First-principles data

InGaZnO4 in the amorphous phase, O atom (bonded to 2 Ga and 2 Zn; 3.86 Å from the defect) at an O vacancy holding one H (charge +1; as H on metal; the missing O was bonded to 1 In, 2 Ga and 1 Zn; nearest metals Ga at 1.8 Å, Zn at 2.1 Å, In at 2.3 Å, Ga at 2.3 Å and Ga at 3.4 Å) by r²SCAN (remark: such values missed their lab check; a learned potential made the glass) => quadrupole coupling C_Q of ¹⁷O -3.67 MHz, field-gradient asymmetry η 0.56